We ran PET-OMAD-S (machine-learned potential) on Mg2Pd3Sn2 (space group R3m) and found that its elastic constant C44 is 39.02 GPa, its Poisson's ratio (Hill average) is 0.314, its longitudinal speed of sound in a polycrystal is 4.372 km/s, its transverse speed of sound in a polycrystal is 2.276 km/s and its elastic Debye temperature is 288.8 K.

We ran PET-MAD-S 1.6 (machine-learned potential) on Al₃Ga₄NP₆ (space group R3m) and found that its elastic constant C44 is 45.32 GPa, its Poisson's ratio (Hill average) is 0.271, its Vickers hardness (empirical estimate) is 7.236 GPa, its longitudinal speed of sound in a polycrystal is 6.586 km/s, its transverse speed of sound in a polycrystal is 3.690 km/s and its elastic Debye temperature is 459.4 K.